One He atom in Hf2Si2O5N2 glass was studied in rev-vdW-DF2 on r²SCAN+rVV10 geometries (remark: not checked against measurements; a learned potential made the glass; in some cells a structure isn't fully relaxed), where its median of E_TS − E_min for diffusion over 5 cells (TS: highest point of the easiest path through the glass, min: lowest-energy site) equals 0.92 eV.

Within r²SCAN on r²SCAN+rVV10 geometries, one Ar atom in WO3 glass (remark: not checked against measurements; a learned potential made the glass; its cells are open ones, with large voids; in some cells one of the path's saddles is unconfirmed, so the barrier may be too low, or counted from a lower form of the glass, or a lower path may be missing, or the top is approximate, as no saddle converged) is found to have a median of E_TS − E_min for diffusion over 3 cells (TS: highest point of the easiest path through the glass, min: lowest-energy site) of 0.14 eV.